| Crystal | Space group | Functional | Electron effective mass for density of states calculations [mₑ] | N_C (300 K) [cm^-3] | Energy separation between the two lowest conduction bands [eV] | Effective mass of a hole (m*_h) [mₑ] | DOS effective mass m*_DOS (holes) [mₑ] | Effective density of states in the valence band at room temperature [cm^-3] |
|---|---|---|---|---|---|---|---|---|
| Rb2ReH9 | No. 189 | r2SCAN | 1.6 | 4.9e+19 | 0.03 | 11 | 13 | 1.2e+21 |
| alpha-sodium azide | - | r2SCAN | 1.4 | 4.1e+19 | 1.51 | 3.1 | 3.7 | 1.8e+20 |